Computed values

HSE06-D3(BJ)//r2SCAN+rVV10 run on amorphous HfO₂ with 6.7 OH per nm² on which Ru(chd)(CO)₃ has adsorbed as Ru(chd)(CO)₂* with release of CO, reaction Ru(chd)(CO)2* + H2 → RuH(CO)2(chd·H)* (and then RuC8H10O2 leaves to the gas), A = 1.19 nm² per cell (remark: not checked against measurements; one patch of a glass that a learned potential made) finished: ΔEr for forming the adsorbed products from the non-interacting reactants = -0.52 eV, net reaction energy with reactants and products at infinite separation = 0.79 eV, energy of desorption of the volatile product = 1.31 eV